DFT results

Ba3SrGe2O6 (P-3m1) by HSE06 → mean atomic volume 19 Å3/atom
MnPd6In (I4mm) by PBEsol → mean atomic volume 15 Å3/atom